Q: What does r2SCAN+rVV10 give for the band of the Si-O stretch of OH bonded to Si (mixed with the bend of OH bonded to Si; motion of the slab's own bonds; 3 modes per cell) at the reacting site before the step O-H* + SiPh(OMe)3 → O-SiPh(OMe)2* + MeOH on α-cristobalite SiO2(101) with 4.9 single silanols per nm² (1.6 nm² cell) (remark: not checked against measurements)?
A: The infrared intensity (per cell, field normal to the surface) is 340 km/mol.